{"formula": "V2MoN3", "sg": "R32", "xc": "RPA@r2SCAN", "alloy formation enthalpy from the P-6m2 parent compounds MoN and VN [meV per atom]": -39.62}